Relaxed structures from a DFT study of a regular Si-O bond near the interface of amorphous La2O3 on amorphous SiO2

They can include metastable forms and reference structures, such as a clean host or a free molecule. Learned potentials proposed many of the starting structures, and made any amorphous part.

A reaction's end (H3La36NO124Si35), relaxed in r2SCAN:
199
Lattice="11 0 0 0 11 0 0 0 26.0342" pbc="T T T"
Si 1.349 3.856 0.087
La 4.888 10.417 0.053
O 0.932 8.141 0.256
O 5.678 8.06 0.251
La 1.321 0.812 0.45
O 7.402 10.784 0.554
O 9.961 0.395 0.815
La 8.694 2.947 0.77
O 2.725 3.326 0.842
O 0.104 3.251 0.928
La 10.309 6.417 0.882
O 2.996 10.38 1.071
La 2.792 7.017 1.361
O 6.106 3.256 1.535
O 8.77 4.965 2.178
O 5.371 10.551 2.427
La 7.243 8.967 2.457
O 0.884 6.082 2.58
O 9.521 8.302 2.571
La 6.468 5.286 2.811
O 1.289 0.9 2.894
O 8.596 2.019 2.851
O 4.103 5.718 2.899
La 10.051 0.03 3.296
La 2.719 3.806 3.321
O 2.691 8.274 3.384
La 6.349 1.502 3.451
La 3.108 10.603 3.478
O 6.4 7.475 4.029
O 4.091 2.214 4.085
La 9.66 3.894 4.182
La 0.207 7.571 4.207
O 7.887 10.278 4.337
O 6.989 4.008 4.572
O 1.008 3.619 4.893
La 4.016 7.141 4.936
O 0.343 9.838 4.919
O 10.104 1.646 5.044
O 3.58 4.916 5.581
O 10.026 5.78 5.607
O 6.262 1.372 5.816
La 1.199 1.493 5.87
O 3.007 10.706 5.949
O 1.825 7.349 6.101
La 7.411 8.569 6.07
La 5.318 3.476 6.19
La 8.457 1.041 6.503
La 1.439 5.109 6.762
O 5.242 8.21 6.831
La 1.338 9.425 7.071
O 8.732 3.118 7.603
O 7.384 10.317 7.645
La 4.872 10.639 7.633
O 10.578 0.132 7.696
La 8.797 5.613 7.723
O 1.44 2.797 7.799
O 8.862 7.934 7.799
O 6.284 4.993 8.037
O 4.97 2.079 8.305
O 10.904 5.28 8.595
O 2.803 10.105 8.653
O 2.929 5.419 8.816
La 4.847 6.855 8.972
La 9.309 9.833 9.165
La 10.52 2.898 9.318
La 6.982 3.002 9.277
La 3.13 2.989 9.435
O 5.204 9.179 9.762
O 8.775 1.384 10.041
O 8.606 4.513 10.137
La 1.169 6.201 10.377
O 0.185 8.653 10.484
O 1.156 3.819 10.795
La 2.88 9.899 10.87
O 2.567 1.308 11.008
O 3.202 7.364 11.024
O 6.159 6.607 11.068
O 8.533 9.849 11.462
O 6.44 2.449 11.58
O 4.081 3.829 11.647
La 6.397 8.901 11.64
La 8.05 5.398 12.116
La 8.412 1.164 12.237
O 4.92 10.641 12.348
Si 5.34 3.204 12.492
O 10.681 6.315 12.508
La 1.939 2.69 12.641
O 10.785 1.649 12.746
La 4.312 6.19 12.681
La 10.361 8.809 12.659
O 1.661 9.765 13.091
O 6 4.492 13.202
O 8.732 3.446 13.273
O 1.937 5.213 13.394
O 8.244 7.579 13.431
O 4.618 2.076 13.495
Si 4.84 0.454 13.718
Si 0.497 5.815 13.82
O 5.712 7.804 13.856
O 9.753 10.716 14.077
Si 10.674 1.008 14.251
O 6.276 0.292 14.525
Si 2.074 10.389 14.51
O 10.67 4.675 14.633
Si 7.138 7.738 14.615
O 3.611 10.912 14.618
Si 9.439 3.602 14.702
H 2.903 5.37 14.736
O 1.212 0.775 14.762
O 0.715 7.148 14.777
O 3.786 5.673 15.075
O 10.021 2.17 15.206
O 7.437 9.109 15.472
O 7.265 6.539 15.716
O 1.765 9.349 15.704
O 8.367 4.129 15.787
Si 6.806 10.533 15.878
Si 0.996 7.994 16.165
O 5.787 4.464 16.373
Si 4.323 5.111 16.504
Si 7.284 5.109 16.454
H 9.701 8.577 16.489
O 7.913 0.44 16.635
N 10.521 8.203 16.942
O 5.556 10.344 16.887
O 3.168 4.075 16.951
O 2.008 7.271 17.212
O 4.441 6.341 17.543
O 0.967 2.797 17.736
H 10.452 8.261 17.944
Si 8.301 1.151 18.029
O 7.706 5.21 18.034
Si 3.325 7.348 18.146
O 9.905 1.287 18.188
O 7.614 2.607 18.195
Si 2.398 3.388 18.183
O 3.944 8.823 18.256
Si 5.199 9.815 18.367
O 3.371 2.2 18.662
Si 10.779 2.505 18.799
Si 8.195 3.946 18.92
O 9.813 3.798 18.978
O 6.521 9.078 19.011
O 4.793 0.069 19.313
O 7.783 0.308 19.298
O 2.014 4.45 19.351
O 2.977 6.856 19.64
Si 3.748 1.169 19.839
Si 7.587 9.865 19.958
O 0.429 2.138 20.245
O 9.06 9.194 20.169
O 2.419 0.406 20.357
O 7.633 4.049 20.429
Si 2.592 5.504 20.427
O 4.39 2.082 21.024
O 3.903 4.773 21.034
Si 1.099 0.953 21.134
O 0.362 8.214 21.118
O 10.984 10.799 21.215
Si 10.246 9.375 21.292
O 6.854 10.053 21.377
O 1.555 5.946 21.604
Si 4.394 3.476 21.849
Si 7.453 3.788 22.002
Si 1.382 7.479 22.155
O 2.908 8.083 22.16
O 5.875 3.779 22.383
O 8.056 2.351 22.482
O 1.625 1.496 22.562
O 9.524 9.285 22.719
O 8.116 4.994 22.828
Si 6.322 10.055 22.869
O 4.764 9.676 23.064
O 3.47 3.319 23.174
Si 3.889 8.347 23.404
O 6.408 0.525 23.531
O 0.853 7.741 23.659
Si 2.457 2.165 23.783
O 4.927 7.172 23.78
O 7.165 8.998 23.756
Si 7.579 1.621 23.863
Si 8.742 8.652 23.955
O 8.973 7.08 24.098
Si 8.282 5.62 24.307
O 8.818 0.819 24.554
O 1.354 2.939 24.706
O 0.957 10.304 24.698
O 3.391 1.313 24.794
O 3.042 8.641 24.769
O 6.991 2.664 24.913
Si 1.337 8.786 24.88
O 6.832 5.886 25.029
O 9.201 4.825 25.316
Si 5.493 6.794 25.284
O 9.202 9.285 25.365
La 4.87 3.475 25.708
O 1.344 5.431 25.926
Si 8.841 10.802 25.868
O 4.474 5.753 25.97

A reaction's end (H3La36NO124Si35), relaxed in r2SCAN:
199
Lattice="11 0 0 0 11 0 0 0 26.0342" pbc="T T T"
O 4.54 5.737 0.027
Si 1.358 3.861 0.101
La 4.899 10.409 0.115
O 5.713 8.057 0.302
O 0.934 8.169 0.375
La 1.334 0.833 0.517
O 7.405 10.794 0.612
O 9.967 0.401 0.846
La 8.71 2.955 0.806
O 0.111 3.262 0.942
O 2.725 3.315 0.864
La 10.319 6.409 0.929
O 3.009 10.405 1.136
La 2.808 7.006 1.416
O 6.097 3.239 1.569
O 8.78 4.942 2.216
La 7.25 8.951 2.52
O 5.38 10.529 2.481
O 0.91 6.07 2.609
O 9.513 8.249 2.59
La 6.46 5.299 2.813
O 8.594 2.007 2.882
O 1.293 0.898 2.969
O 4.1 5.695 2.954
La 10.047 0.009 3.322
La 2.71 3.796 3.354
O 2.729 8.259 3.424
La 6.341 1.515 3.461
La 3.132 10.577 3.53
O 4.04 2.158 4.135
O 6.397 7.455 4.069
La 0.193 7.534 4.238
La 9.607 3.868 4.26
O 7.926 10.219 4.414
O 6.944 4.026 4.573
O 0.977 3.631 4.892
O 0.333 9.807 4.925
La 4.018 7.104 4.995
O 10.107 1.61 5.076
O 3.569 4.877 5.63
O 9.986 5.77 5.661
O 6.338 1.404 5.785
La 1.245 1.468 5.799
O 2.994 10.661 6.037
O 1.805 7.308 6.102
La 7.432 8.491 6.133
La 5.325 3.44 6.223
La 8.465 0.941 6.523
La 1.426 5.085 6.79
O 5.269 8.129 6.893
La 1.292 9.378 7.095
O 8.732 3.063 7.605
O 1.503 2.742 7.736
O 7.371 10.246 7.689
O 10.603 0.122 7.787
La 8.796 5.569 7.813
La 4.853 10.49 7.756
O 8.905 7.891 7.87
O 6.256 4.907 8.098
O 5.009 1.971 8.33
O 10.903 5.195 8.636
O 2.805 9.759 8.698
O 2.888 5.375 8.876
La 4.822 6.774 9.066
La 10.571 2.743 9.199
La 7.008 2.917 9.295
La 9.333 9.767 9.261
La 3.163 2.926 9.397
O 5.214 9.092 9.812
O 8.871 1.306 10.066
O 8.56 4.489 10.173
La 1.152 6.054 10.477
O 0.189 8.587 10.614
O 1.131 3.639 10.748
O 2.579 1.173 10.9
La 2.723 9.744 10.927
O 6.12 6.545 11.155
O 3.184 7.251 11.15
O 4.178 3.78 11.529
O 8.489 9.793 11.51
O 6.522 2.374 11.619
La 6.336 8.845 11.716
La 8.026 5.322 12.158
La 8.518 1.128 12.272
Si 5.375 3.15 12.444
O 4.772 10.499 12.486
La 1.992 2.545 12.582
O 10.667 6.232 12.703
La 4.245 6.066 12.794
La 10.25 8.725 12.838
O 0.021 1.441 13.091
O 5.99 4.411 13.241
O 1.963 5.002 13.173
O 1.531 9.686 13.156
O 8.854 3.352 13.301
O 4.572 2.066 13.407
O 8.127 7.551 13.415
Si 4.697 0.463 13.749
Si 0.614 5.579 13.848
O 5.618 7.692 13.931
O 9.438 10.754 14.104
Si 10.586 0.796 14.521
O 3.305 0.217 14.558
Si 7.063 7.717 14.633
Si 2.038 10.187 14.585
O 6.067 0.343 14.655
O 10.802 4.464 14.719
Si 9.485 3.494 14.769
O 1.081 6.741 14.925
O 0.844 0.069 15.3
O 9.966 2.06 15.386
O 2.531 8.882 15.441
O 7.287 9.134 15.423
O 3.614 6.329 15.476
O 8.33 4.139 15.732
N 10.142 8.534 15.717
O 7.363 6.596 15.78
Si 2.307 7.324 15.778
H 9.304 9.083 15.874
Si 6.659 10.522 15.929
H 9.999 7.632 16.158
H 10.877 8.998 16.24
O 5.679 4.687 16.264
Si 7.259 5.127 16.426
O 7.795 0.358 16.736
Si 4.274 5.364 16.659
O 5.418 10.245 16.931
O 3.127 4.267 16.996
O 2.124 7.275 17.393
O 0.989 2.835 17.773
O 4.507 6.345 17.93
O 7.639 5.16 18.017
Si 8.282 1.13 18.069
O 9.895 1.289 18.16
O 7.581 2.584 18.188
Si 2.391 3.5 18.219
Si 3.358 7.375 18.459
Si 5.189 9.855 18.476
O 3.936 8.86 18.572
O 3.425 2.353 18.686
Si 10.767 2.505 18.792
O 9.783 3.793 18.945
Si 8.162 3.919 18.919
O 6.548 9.153 19.061
O 4.839 0.194 19.315
O 7.845 0.356 19.411
O 1.96 4.509 19.423
Si 3.771 1.274 19.837
O 2.863 6.904 19.895
Si 7.605 9.907 20.044
O 2.432 0.498 20.305
O 0.376 2.135 20.257
O 9.053 9.203 20.263
O 7.632 4.021 20.44
Si 2.504 5.494 20.585
Si 1.11 0.973 21.128
O 4.406 2.122 21.066
O 3.842 4.778 21.131
O 0.32 8.17 21.247
O 0.053 10.768 21.223
Si 10.255 9.38 21.365
O 6.819 10.083 21.436
O 1.481 5.896 21.786
Si 4.401 3.495 21.919
Si 7.461 3.78 22.023
Si 1.329 7.45 22.3
O 2.853 8.06 22.288
O 5.885 3.832 22.412
O 8.022 2.326 22.505
O 1.649 1.512 22.557
O 8.16 4.97 22.841
O 9.53 9.373 22.796
Si 6.296 10.057 22.933
O 4.742 9.659 23.131
O 3.505 3.298 23.254
Si 3.864 8.337 23.501
O 6.377 0.524 23.607
Si 2.459 2.145 23.819
O 0.812 7.742 23.8
O 7.159 8.998 23.796
Si 7.566 1.615 23.905
O 4.903 7.159 23.857
Si 8.742 8.669 23.993
O 8.982 7.094 24.062
Si 8.31 5.63 24.311
O 8.803 0.806 24.589
O 1.353 2.934 24.724
O 3.373 1.28 24.832
O 0.959 10.316 24.778
O 7.002 2.68 24.945
O 3.035 8.637 24.875
O 6.861 5.901 25.029
Si 1.328 8.8 24.991
O 9.222 4.848 25.337
Si 5.525 6.789 25.34
O 9.184 9.273 25.422
La 4.872 3.46 25.742
O 1.371 5.436 25.943
Si 8.838 10.801 25.914

A reaction's end (H3La36NO124Si35), relaxed in r2SCAN:
199
Lattice="11 0 0 0 11 0 0 0 26.0342" pbc="T T T"
Si 1.356 3.851 0.106
La 4.896 10.423 0.052
O 5.678 8.059 0.261
O 0.925 8.159 0.259
La 1.329 0.795 0.479
O 7.403 10.789 0.551
O 9.958 0.41 0.823
La 8.711 2.95 0.799
O 0.116 3.237 0.95
O 2.738 3.323 0.854
La 10.319 6.428 0.89
O 3.006 10.336 1.085
La 2.797 7.084 1.373
O 6.089 3.301 1.559
O 8.8 4.967 2.199
O 5.381 10.595 2.427
La 7.248 9.012 2.493
O 0.911 6.131 2.573
O 9.514 8.313 2.576
La 6.487 5.362 2.792
O 1.284 0.848 2.916
O 8.575 2.024 2.882
O 4.125 5.78 2.906
La 10.043 0.031 3.305
La 2.749 3.886 3.312
La 6.314 1.581 3.445
O 2.697 8.303 3.41
La 3.157 10.604 3.481
O 6.405 7.515 4.046
O 3.98 2.18 4.117
La 9.639 3.915 4.226
La 0.198 7.577 4.226
O 7.906 10.27 4.392
O 6.939 4.079 4.546
O 1.008 3.7 4.833
O 10.155 1.667 5.042
La 4.025 7.176 4.967
O 0.266 9.834 4.962
O 3.596 4.951 5.59
O 10.002 5.807 5.634
La 1.312 1.531 5.713
O 6.329 1.474 5.762
O 2.995 10.679 5.989
O 1.813 7.371 6.109
La 7.457 8.536 6.104
La 5.348 3.524 6.226
La 8.471 1.004 6.455
La 1.448 5.13 6.761
O 5.284 8.188 6.858
La 1.289 9.448 7.091
O 8.738 3.1 7.586
O 7.397 10.312 7.634
O 1.55 2.772 7.669
La 4.872 10.547 7.722
O 10.589 0.238 7.821
La 8.82 5.62 7.805
O 8.931 7.95 7.853
O 6.274 4.975 8.054
O 5.036 2.027 8.313
O 10.928 5.216 8.598
O 2.826 9.859 8.682
O 2.91 5.385 8.852
La 4.835 6.856 9.017
La 10.595 2.708 9.118
La 9.297 9.86 9.235
La 7.026 2.981 9.291
La 3.175 2.94 9.372
O 5.29 9.145 9.746
O 8.853 1.376 10.071
O 8.541 4.585 10.145
La 1.194 6.037 10.44
O 0.195 8.788 10.62
O 1.127 3.656 10.683
O 2.538 1.225 10.9
La 2.652 9.805 10.916
O 3.175 7.336 11.04
O 6.122 6.619 11.116
O 4.158 3.796 11.518
O 8.466 9.867 11.504
O 6.489 2.381 11.595
La 6.315 8.925 11.701
La 8.021 5.414 12.138
La 8.49 1.198 12.272
Si 5.362 3.176 12.432
O 4.734 10.559 12.44
La 1.958 2.615 12.552
La 4.279 6.128 12.691
O 10.649 6.378 12.71
La 10.242 8.838 12.776
O 10.925 1.554 13.003
O 1.933 5.123 12.952
O 6.003 4.451 13.183
O 1.532 9.789 13.211
O 8.822 3.458 13.276
O 4.572 2.096 13.418
O 8.134 7.6 13.443
Si 4.72 0.487 13.734
Si 0.645 5.661 13.759
O 5.61 7.756 13.922
O 9.507 10.773 14.117
Si 10.577 0.916 14.465
O 3.406 0.179 14.631
O 6.133 0.334 14.574
O 10.904 4.467 14.586
Si 7.049 7.76 14.646
Si 2.014 10.341 14.635
Si 9.523 3.588 14.709
O 1.298 6.663 14.913
O 3.789 5.576 15.105
H 2.844 5.83 15.146
O 0.911 0.392 15.236
O 9.921 2.145 15.338
O 7.33 9.151 15.459
O 8.494 4.307 15.736
O 2.18 9.104 15.675
O 7.273 6.618 15.798
Si 6.708 10.562 15.896
Si 1.25 7.842 16.048
N 10.625 8.342 16.052
H 9.886 7.685 16.262
O 5.853 4.483 16.368
H 10.379 9.251 16.42
Si 4.37 5.077 16.549
Si 7.34 5.158 16.464
O 7.835 0.441 16.665
O 5.47 10.35 16.919
O 3.248 4.032 17.044
O 1.948 7.238 17.387
O 4.436 6.335 17.561
O 0.998 2.758 17.757
Si 8.278 1.155 18.04
O 7.762 5.221 18.045
O 9.892 1.262 18.182
O 7.626 2.63 18.182
Si 2.415 3.36 18.242
Si 3.332 7.312 18.236
O 3.942 8.789 18.339
Si 5.185 9.799 18.405
O 3.373 2.179 18.762
Si 10.791 2.463 18.8
Si 8.227 3.946 18.931
O 9.841 3.771 18.98
O 6.541 9.088 19.002
O 7.769 0.337 19.33
O 4.796 0.036 19.375
O 1.985 4.438 19.381
O 3.044 6.799 19.727
Si 3.751 1.124 19.914
Si 7.592 9.877 19.967
O 0.428 2.087 20.249
O 9.066 9.213 20.164
O 2.418 0.354 20.41
O 7.665 4.05 20.439
Si 2.584 5.456 20.482
O 4.404 2.009 21.113
O 3.876 4.688 21.071
O 0.356 8.189 21.127
Si 1.097 0.925 21.168
Si 10.24 9.351 21.301
O 10.984 10.775 21.273
O 6.855 10.031 21.387
O 1.551 5.925 21.65
Si 4.408 3.422 21.901
Si 7.471 3.791 22.014
Si 1.376 7.469 22.172
O 2.898 8.083 22.171
O 5.893 3.771 22.388
O 8.076 2.359 22.5
O 1.632 1.506 22.578
O 9.498 9.24 22.716
O 8.118 5.004 22.843
Si 6.318 10.063 22.877
O 4.758 9.686 23.064
O 3.506 3.285 23.243
Si 3.885 8.355 23.408
O 6.408 0.54 23.522
O 0.841 7.746 23.672
Si 2.462 2.14 23.821
O 4.929 7.185 23.784
O 7.153 9.02 23.789
Si 7.584 1.625 23.875
Si 8.727 8.651 23.978
O 8.94 7.08 24.151
Si 8.263 5.612 24.333
O 8.823 0.816 24.552
O 1.357 2.923 24.731
O 0.957 10.318 24.7
O 3.381 1.272 24.829
O 3.037 8.648 24.771
O 6.995 2.659 24.935
Si 1.331 8.798 24.882
O 6.8 5.856 25.042
O 9.187 4.819 25.338
Si 5.479 6.798 25.293
O 9.215 9.295 25.371
La 4.877 3.502 25.72
O 1.341 5.425 25.939
Si 8.845 10.809 25.872
O 4.442 5.772 25.972

A reaction's end (H3La36NO124Si35), relaxed in HSE06:
199
Lattice="11 0 0 0 11 0 0 0 26.0342" pbc="T T T"
Si 1.355 3.877 0.061
La 4.899 10.427 0.109
O 5.674 8.096 0.261
O 0.969 8.172 0.323
La 1.327 0.869 0.475
O 7.406 10.795 0.599
O 9.968 0.403 0.841
La 8.708 3 0.783
O 2.71 3.339 0.847
O 0.1 3.248 0.859
La 10.323 6.444 0.902
O 3.008 10.475 1.109
La 2.809 7.004 1.385
O 6.107 3.288 1.552
O 8.802 4.939 2.206
O 9.478 8.19 2.522
La 7.254 8.987 2.517
O 5.376 10.578 2.46
O 0.92 6.126 2.577
La 6.481 5.333 2.796
O 1.295 0.941 2.942
O 8.595 2.041 2.858
O 4.111 5.693 2.92
La 10.065 0.062 3.302
La 2.72 3.825 3.336
La 6.34 1.552 3.416
O 2.803 8.283 3.362
La 3.108 10.586 3.479
O 6.373 7.488 4.04
O 4.081 2.24 4.121
La 9.574 3.873 4.247
La 0.142 7.535 4.196
O 7.954 10.208 4.383
O 6.963 4.11 4.561
O 0.382 9.794 4.8
O 0.97 3.663 4.859
La 3.997 7.102 4.944
O 10.112 1.623 5.064
O 3.545 4.891 5.601
O 9.976 5.788 5.63
O 6.402 1.475 5.713
La 1.249 1.536 5.758
O 1.772 7.319 6.033
O 2.988 10.741 5.987
La 7.335 8.532 6.115
La 5.324 3.463 6.161
La 8.475 0.942 6.519
La 1.403 5.123 6.753
O 5.181 8.164 6.867
La 1.317 9.417 6.988
O 8.708 3.075 7.566
O 7.288 10.283 7.644
O 1.425 2.764 7.723
La 8.761 5.573 7.746
La 4.804 10.532 7.729
O 10.53 10.911 7.669
O 8.706 7.854 7.854
O 6.242 4.92 8.062
O 4.968 2.017 8.258
O 10.878 5.256 8.598
O 2.752 9.858 8.665
O 2.878 5.422 8.821
La 4.802 6.788 9.028
La 6.981 2.931 9.225
La 10.522 2.884 9.222
La 9.294 9.697 9.2
La 3.127 2.97 9.341
O 5.132 9.151 9.811
O 8.881 1.341 9.993
O 8.558 4.477 10.124
La 1.131 6.134 10.432
O 0.025 8.464 10.537
O 1.137 3.696 10.715
O 2.628 1.225 10.863
La 2.844 9.819 10.875
O 6.111 6.574 11.093
O 3.174 7.275 11.106
O 8.45 9.822 11.449
O 6.512 2.392 11.543
O 4.173 3.804 11.469
La 6.343 8.854 11.673
La 8.006 5.335 12.091
La 8.523 1.157 12.175
Si 5.372 3.169 12.373
O 4.83 10.533 12.45
La 2.003 2.589 12.529
La 4.239 6.083 12.733
O 10.702 6.261 12.671
La 10.226 8.734 12.76
O 0.027 1.499 13.007
O 1.525 9.705 13.045
O 8.837 3.384 13.235
O 5.991 4.436 13.154
O 1.986 5.019 13.167
O 4.581 2.095 13.353
O 8.124 7.558 13.357
Si 4.704 0.497 13.707
Si 0.627 5.595 13.82
O 5.628 7.695 13.865
O 9.449 10.786 13.981
Si 10.585 0.829 14.419
O 3.287 0.234 14.457
Si 2.023 10.201 14.478
Si 7.065 7.734 14.577
O 6.035 0.385 14.657
Si 9.473 3.514 14.699
O 10.795 4.472 14.657
O 1.077 6.733 14.926
O 0.836 0.087 15.192
O 9.95 2.073 15.298
O 2.515 8.898 15.334
O 7.276 9.167 15.345
O 3.621 6.364 15.435
N 10.139 8.57 15.646
O 8.328 4.168 15.668
O 7.374 6.628 15.735
Si 2.311 7.353 15.732
H 9.284 9.088 15.806
Si 6.657 10.543 15.896
H 10.036 7.668 16.093
O 5.69 4.733 16.225
H 10.86 9.068 16.155
Si 7.273 5.158 16.381
Si 4.284 5.407 16.619
O 7.802 0.378 16.691
O 5.442 10.24 16.915
O 3.145 4.309 16.968
O 2.147 7.347 17.346
O 1.012 2.861 17.732
O 4.517 6.394 17.883
Si 8.302 1.156 18.016
O 7.665 5.179 17.968
O 9.914 1.322 18.101
O 7.607 2.61 18.152
Si 2.411 3.527 18.18
Si 3.371 7.417 18.42
Si 5.209 9.879 18.463
O 3.444 2.375 18.628
O 3.954 8.893 18.57
Si 10.787 2.529 18.745
O 9.81 3.818 18.893
Si 8.192 3.944 18.877
O 6.562 9.177 19.056
O 4.859 0.228 19.279
O 7.875 0.376 19.352
O 1.981 4.52 19.394
Si 3.791 1.311 19.791
O 2.862 6.923 19.841
Si 7.631 9.942 20.012
O 0.385 2.153 20.21
O 9.077 9.238 20.226
O 2.454 0.541 20.266
O 7.688 4.048 20.406
Si 2.512 5.521 20.545
O 4.423 2.173 21.007
Si 1.133 1.007 21.09
O 3.846 4.818 21.107
O 0.335 8.203 21.204
O 0.085 10.797 21.19
Si 10.277 9.415 21.326
O 6.859 10.152 21.402
O 1.491 5.934 21.742
Si 4.424 3.534 21.873
Si 7.489 3.821 21.988
O 2.868 8.1 22.232
O 5.91 3.878 22.339
Si 1.348 7.488 22.252
O 1.674 1.55 22.516
O 8.034 2.374 22.504
O 8.174 5.013 22.814
O 9.551 9.414 22.754
Si 6.318 10.097 22.889
O 4.766 9.695 23.058
O 3.551 3.313 23.217
Si 3.876 8.388 23.442
O 6.398 0.551 23.584
O 7.177 9.027 23.736
Si 2.487 2.179 23.779
O 4.897 7.204 23.811
O 0.841 7.784 23.751
Si 7.562 1.661 23.896
Si 8.758 8.71 23.945
O 9.005 7.137 24.017
Si 8.312 5.688 24.277
O 8.797 0.873 24.607
O 1.385 2.979 24.673
O 3.381 1.318 24.807
O 3.052 8.707 24.812
O 0.959 10.344 24.769
O 6.973 2.714 24.931
O 6.867 5.983 24.98
Si 1.349 8.833 24.951
O 9.195 4.908 25.328
Si 5.513 6.833 25.292
O 9.186 9.319 25.371
La 4.859 3.489 25.747
O 1.359 5.451 25.933
Si 8.835 10.829 25.9
O 4.541 5.764 26.002

A reaction's end (H3La36NO124Si35), relaxed in HSE06:
199
Lattice="11 0 0 0 11 0 0 0 26.0342" pbc="T T T"
Si 1.342 3.841 0.093
La 4.877 10.402 0.098
O 0.963 8.112 0.252
O 5.635 8.067 0.254
La 1.308 0.817 0.453
O 7.396 10.756 0.589
La 8.684 2.962 0.788
O 9.957 0.364 0.854
O 0.088 3.203 0.888
O 2.707 3.323 0.873
La 10.306 6.423 0.902
O 2.984 10.413 1.092
La 2.786 6.97 1.371
O 6.115 3.268 1.558
O 8.784 4.934 2.208
O 9.492 8.209 2.546
La 7.248 8.963 2.489
O 5.355 10.557 2.455
O 0.894 6.093 2.587
La 6.486 5.279 2.84
O 1.288 0.907 2.906
O 8.592 2.023 2.867
O 4.111 5.689 2.912
La 10.061 0.057 3.318
La 2.728 3.804 3.352
O 2.731 8.255 3.373
La 6.348 1.491 3.45
La 3.065 10.566 3.475
O 6.383 7.471 4.038
O 4.158 2.293 4.117
La 9.629 3.878 4.211
La 0.182 7.551 4.198
O 7.908 10.238 4.334
O 7.02 4.061 4.609
O 0.395 9.809 4.843
O 1.003 3.612 4.908
La 4.004 7.109 4.93
O 10.092 1.634 5.072
O 3.56 4.908 5.597
O 10.03 5.769 5.617
O 6.318 1.398 5.79
La 1.185 1.518 5.889
O 2.992 10.77 5.958
O 1.8 7.335 6.075
La 7.343 8.582 6.083
La 5.32 3.468 6.165
La 8.46 1.032 6.545
La 1.418 5.119 6.761
O 5.185 8.221 6.835
La 1.359 9.426 7.016
O 8.715 3.116 7.611
O 7.337 10.319 7.644
O 10.55 10.975 7.639
La 8.779 5.601 7.701
La 4.843 10.639 7.655
O 1.391 2.798 7.82
O 8.745 7.896 7.794
O 6.272 4.996 8.049
O 4.947 2.091 8.28
O 10.885 5.304 8.595
O 2.798 10.046 8.651
O 2.918 5.447 8.809
La 4.832 6.861 8.982
La 9.284 9.765 9.141
La 6.965 3.017 9.256
La 3.111 3.014 9.411
La 10.494 2.978 9.36
O 5.185 9.194 9.788
O 8.785 1.404 10.007
O 8.591 4.512 10.138
La 1.163 6.233 10.366
O 0.081 8.582 10.458
O 1.171 3.847 10.785
La 2.936 9.917 10.862
O 2.589 1.319 10.97
O 3.193 7.361 11.037
O 6.143 6.616 11.069
O 8.505 9.85 11.436
O 6.429 2.431 11.546
O 4.078 3.822 11.626
La 6.398 8.891 11.651
La 8.03 5.398 12.107
La 8.423 1.173 12.178
O 4.937 10.629 12.358
Si 5.338 3.19 12.459
O 10.71 6.329 12.505
La 1.951 2.694 12.605
La 10.338 8.802 12.629
O 10.783 1.707 12.695
La 4.31 6.175 12.676
O 1.648 9.765 13.046
O 5.999 4.481 13.155
O 8.712 3.459 13.256
O 1.933 5.188 13.432
O 8.241 7.575 13.42
O 4.618 2.069 13.47
Si 4.834 0.452 13.719
Si 0.498 5.817 13.828
O 5.719 7.773 13.849
O 9.752 10.755 13.985
Si 10.67 1.042 14.185
Si 2.049 10.396 14.463
O 6.247 0.298 14.554
O 10.632 4.699 14.624
Si 7.142 7.73 14.612
O 3.587 10.909 14.589
O 1.207 0.796 14.686
Si 9.422 3.61 14.682
H 2.91 5.341 14.728
O 0.713 7.145 14.787
O 3.8 5.633 15.058
O 10.02 2.179 15.165
O 7.429 9.113 15.45
O 7.29 6.54 15.72
O 1.712 9.378 15.665
O 8.354 4.118 15.778
Si 6.798 10.529 15.887
Si 0.987 8.011 16.159
O 5.797 4.484 16.394
Si 4.33 5.122 16.505
Si 7.299 5.112 16.463
H 9.691 8.568 16.524
O 7.906 0.438 16.638
O 5.565 10.317 16.906
O 3.183 4.096 16.98
N 10.525 8.21 16.959
O 2.02 7.322 17.203
O 4.441 6.376 17.511
O 0.991 2.786 17.741
Si 8.315 1.151 18.026
O 7.737 5.204 18.037
H 10.469 8.238 17.962
Si 3.328 7.362 18.144
O 9.919 1.288 18.171
O 7.636 2.606 18.21
Si 2.413 3.384 18.195
O 3.954 8.828 18.299
Si 5.213 9.812 18.393
O 3.391 2.195 18.655
Si 10.798 2.494 18.796
Si 8.227 3.942 18.927
O 9.842 3.792 18.97
O 6.533 9.079 19.037
O 4.813 0.077 19.322
O 7.809 0.302 19.291
O 2.019 4.425 19.375
O 2.974 6.833 19.62
Si 3.769 1.177 19.84
Si 7.607 9.871 19.969
O 0.433 2.119 20.244
O 9.078 9.2 20.18
O 2.442 0.419 20.365
O 7.694 4.049 20.444
Si 2.595 5.498 20.431
O 4.408 2.098 21.014
O 3.904 4.779 21.048
Si 1.119 0.954 21.141
O 0.367 8.21 21.126
O 0.018 10.79 21.229
Si 10.262 9.377 21.3
O 6.882 10.082 21.384
O 1.565 5.953 21.606
Si 4.416 3.483 21.848
Si 7.48 3.798 22.014
Si 1.395 7.484 22.156
O 2.916 8.094 22.15
O 5.899 3.797 22.354
O 8.064 2.365 22.525
O 1.647 1.502 22.567
O 9.538 9.298 22.725
O 8.13 5.003 22.848
Si 6.337 10.061 22.869
O 4.78 9.681 23.038
O 3.512 3.304 23.182
Si 3.894 8.367 23.392
O 6.426 0.519 23.55
O 0.877 7.75 23.66
O 7.175 8.992 23.741
Si 2.484 2.167 23.789
O 4.912 7.184 23.78
Si 7.569 1.634 23.897
Si 8.751 8.662 23.953
O 8.992 7.093 24.097
Si 8.28 5.648 24.319
O 8.804 0.856 24.619
O 1.384 2.951 24.702
O 0.951 10.299 24.735
O 3.398 1.32 24.816
O 3.053 8.68 24.753
O 6.956 2.668 24.939
Si 1.353 8.786 24.888
O 6.834 5.937 25.024
Si 5.478 6.807 25.281
O 9.17 4.856 25.354
O 9.194 9.301 25.36
La 4.854 3.47 25.758
Si 8.83 10.8 25.901
O 1.327 5.414 25.958
O 4.474 5.747 25.958
